Simulation summary

Compound & Space group & System & Functional & Remark & Result \\
\hline
Si(111) with a full layer of H, one on each top Si atom & - & etch step (*Si)3SiH + HBr(g) → (*Si)3SiBr + H2(g) (HBr replacing H), surface unit cell of 1.15 nm² & transition-state theory on r2SCAN+rVV10 & this method missed its lab check on barriers & base-10 logarithm of the forward rate per unoccupied site in s⁻¹, from the gas at 1 Torr, 25 °C -15.2; base-10 logarithm of the forward rate per unoccupied site in s⁻¹, from the gas at 1 Torr, 250 °C -7.4; base-10 logarithm of the forward rate per unoccupied site in s⁻¹, from the gas at 1 Torr, 600 °C -3.1; log10 of the kinetic constant in s⁻¹ for the adsorbed molecule passing over the barrier at 25 °C -7.5 \\
InGaZnO4 & P2/m & vacancy of Ga, Ga and Zn ordered in rows, charge -2, spin 1/2, about Cs symmetry, nucleus: In with 6 O at 2.09 to 2.25 Å, 4.81 Å from the atom with the most spin, mean of 2 alike & hybrid DFT (HSE06) & this charge is never the stable one; a lower, rearranged state exists; the state is in doubt; the isotropic part lacks core polarization & isotropic hyperfine coupling constant a$_{iso}$ for ¹¹⁵In -9.71 MHz; axial component of the ¹¹⁵In hyperfine tensor, (A∥ − a$_{iso}$)/2 0.35 MHz \\
clean (110) surface of tungsten & - & reaction [S]* + HfCl4 → Cl* + [S]HfCl3* at a full inhibitor layer of butanethiol (bound by BuSH → C4H9* + S* + ½ H2; 2.7 per nm²), lateral cell area 1.48 nm², under 10 Pa of gas & transition-state theory on optB88-vdW//r2SCAN+rVV10 & not checked against measurements; an unconfirmed saddle; the top may be a constrained point on the way into the layer; with estimated vibrations & log10(k/s⁻¹) from the adsorbed state at 250 °C 8.8 \\
α-quartz SiO2(0001) with 9.7 F per nm² & - & etch step (*O)SiF3 + HCl(g) → *OH + SiClF3(g) (HCl breaking the last Si-O back bond; once the site has reacted with 1 HF), 1.44 nm² cell & HSE06-D3(BJ)//r2SCAN+rVV10 with a ωB97M-V cluster correction & not checked against measurements & adsorption energy E$_{ads}$ before reaction (negative = exothermic) -0.20 eV; energy of the separated products relative to the separated reactants 0.42 eV; E(adsorbed products) − E(separated reactants) -0.01 eV; desorption energy of the gas-phase product 0.43 eV \\
hexagonal GaN & - & vacant nitrogen site next to a vacant gallium site, charge +3, spin 3/2, about Cs symmetry, nucleus: N with 3 Ga at 1.93 to 1.94 Å, with the most spin, mean of 3 alike & hybrid DFT (HSE06) & a state with opposed spins is lower; the ground state is unsure & isotropic hyperfine parameter A$_{iso}$ of ¹⁴N 11.1 MHz; dipolar hyperfine coupling T of ¹⁴N (A∥ = A$_{iso}$ + 2T) 13.0 MHz; e²Qq/h (¹⁴N) 4.55 MHz; EFG asymmetry (V$_{xx}$ − V$_{yy}$)/V$_{zz}$ 0.04; Voronoi spin population of the atom 0.879 electrons; s contribution to the site's PAW-sphere spin magnetisation 0.023 electrons \\
gaseous RhCp(C2Me2)(CO) & - & name: (2-butyne)(carbonyl)(cyclopentadienyl)rhodium & binary-encounter-Bethe (BEB) theory on Hartree-Fock orbitals with an ωB97M-V threshold & not checked against measurements; Hartree-Fock's electronic state may differ from DFT's & total electron-impact ionization cross section at 8 eV 0.187 Å²; total electron-impact ionization cross section at 10 eV 0.948 Å²; total electron-impact ionization cross section at 12 eV 2.27 Å²; total electron-impact ionization cross section at 15 eV 4.67 Å²; total electron-impact ionization cross section at 20 eV 10.1 Å²; total electron-impact ionization cross section at 30 eV 18.7 Å² \\
SiCl$_4$ adsorbate on a bare α-Al$_2$O$_3$(0001) slab & - & molecularly adsorbed at 0.73 per nm² & ωB97M-V//r2SCAN+rVV10 & not checked against measurements; at best metastable, as a reacted form is lower in r2SCAN+rVV10 & E$_{ad}$ (negative values indicate attraction to the surface) -0.74 eV \\
CH$_3$CCH* → CH$_3$CC* + H* on Ru(0001) & - & - & optB88-vdW//rev-vdW-DF2 & the same calculation in rev-vdW-DF2 missed its lab check & activation energy from the adsorbed reactant 0.68 eV; energy of the activated complex relative to the reactant in the gas phase -2.23 eV \\
gaseous Mo(MeCp)(CO) & - & name: carbonyl(methylcyclopentadienyl)molybdenum & binary-encounter-Bethe (BEB) theory on Hartree-Fock orbitals with an ωB97M-V threshold & not checked against measurements; Hartree-Fock's electronic state may differ from DFT's; a ground state's spin is unsure & total electron-impact ionization cross section at 50 eV 20.8 Å²; total electron-impact ionization cross section at 70 eV 21.9 Å²; total electron-impact ionization cross section at 100 eV 21.4 Å²; total electron-impact ionization cross section at 200 eV 17.1 Å²; total electron-impact ionization cross section at 500 eV 10.1 Å²; total electron-impact ionization cross section at 1000 eV 6.14 Å² \\
beta-Si$_3$N$_4$ & - & germanium-on-silicon substitution next to a carbon-on-silicon substitution, defect charge -2, C1 point symmetry & DFT (r2SCAN) & further local modes may be missing & interatomic distance d_C–N from the defect C, averaged over 3 adjacent N atoms 1.496 Å; total spin magnetic moment 0 μB \\
gaseous InBrI & - & name: bromoiodoindium & CCSD(T)//ωB97X-D3(BJ) & not checked against measurements & vertical ionisation energy (VIE) 8.30 eV; adiabatic IP 7.58 eV; adiabatic EA 3.34 eV \\
decomposition of surface-bound MoOCl$_4$ to surface-bound MoOCl$_3$ and Cl on Mo(110) with 10.7 coadsorbed NH per nm² & - & 1.12 nm² surface supercell & rev-vdW-DF2 & the layer rearranges into a higher form than its reference, and a lower one may exist & Mo-Cl bond length in the transition state (breaking bond) 3.11 Å; imaginary frequency of the transition state (magnitude, rigid slab) 101 cm-1; net adsorbate charge at the transition state from Bader analysis -1.92 e; zero-point energy correction to the forward activation energy -0.01 eV \\
first transition state in the aqueous cleavage of the Sn-O bond of Sn(OH)3-OSi(OH)3 (a cluster model of a silicate of Sn) by F⁻ & - & 3 further explicit waters, etchant at 1 mol/L, a path on which the metal first binds the new group; at this point: Sn-F forms & ωB97M-V/SMD//B3LYP-D4 & - & Wiberg bond order between the central Sn and the leaving O 0.60; central Sn atomic charge (IAO) 1.97 e; intrinsic atomic orbital (IAO) charge of the departing oxygen -1.04 e; Sn-F Wiberg bond order (forming bond) 0.06 \\
Cd adatom on free-standing DV-graphene with 4 rim C atoms exchanged for N & - & - & r2SCAN+rVV10 & this method missed its lab check & binding energy at the most stable site, relative to the free atom (positive = bound) 2.09 eV; transition-state energy for penetration relative to the free atom -1.37 eV; energy at the most stable site relative to bulk Cd -0.77 eV; saddle-point energy for Cd permeation through the sheet, relative to bulk Cd -0.04 eV; most favourable site energy, adatom on the perfect sheet taken as zero -1.92 eV; ΔE$_{TS}$ for passing through the sheet (ref. adatom on pristine sheet) -1.20 eV \\
clean Ge(100)-p(2×2) with buckled dimers & - & N atom (in C2H6N; bonded to 2 C, and to Ge of the surface) of the adsorbed product of the step Hf(NMe2)4 → Hf(NMe2)3* + NMe2*, adsorption density 0.78 nm⁻² & r2SCAN ΔSCF on r2SCAN+rVV10 geometries & not checked against measurements; the product may have lower forms & shift of the nitrogen 1s binding energy from that of nitrogen bonded to 2 C and one Hf in tetrakis(dimethylamino)hafnium vapour -0.39 eV; initial-state N 1s binding energy shift (vs. N bound to 2 C and Hf in gaseous TDMAH) 1.38 eV; final-state (FS) term of the N 1s CLS vs. N coordinated by 2 C and Hf in a free TDMAH molecule -1.77 eV \\
dissociation step Al(CH$_3$CH(CH$_2$)CH$_3$)3Br(ad) → Al(CH$_3$CH(CH$_2$)CH$_3$)3(ad) + Br(ad) on the Al-terminated γ-TiAl(110) slab & - & - & RPBE//rev-vdW-DF2 & this method puts whole depositions too far uphill & reaction energy for separately adsorbed reactants and products 0.39 eV \\